{"compound": "mono-Cl-terminated Si(100)-(2×1) (one Cl bonded to each dimer atom)", "system": "etch step Cl(g) → Cl (on its neighbour Si), with none of the surface's bonds parted (the first reaction of Cl• near the Si-Si back bond of (*Si)2(*SiCl)SiCl; doped with As; As in place of a subsurface Si, two bonds from the site), 1.18 nm² cell", "method": "r2SCAN+rVV10", "remark": "the product is barely a minimum", "d(Si–Cl) of the new bond in the product [Å]": 2.30}
{"compound": "α-cristobalite SiO2(101) with 4.9 Cl per nm²", "system": "etch step (*O)3SiCl + HCl(g) + H2O(g) → (*O)2SiCl2 + *OH + H2O(g) (HCl breaking the Si-O back bond, with H2O as the proton's relay), 1.63 nm² cell", "method": "r2SCAN+rVV10", "newly formed Si–Cl bond distance in the product state [Å]": 2.05, "newly formed O–H bond distance in the product state [Å]": 0.96}